Calculated properties

1. Cu3CoW4Nb4Ti4 (P-43m): HISS density of states within about 0.4 eV of the Fermi energy 0.604 states/eV per atom, spin polarization around the Fermi energy 8.93 %, maximum site-projected spin moment 1.843 μ_B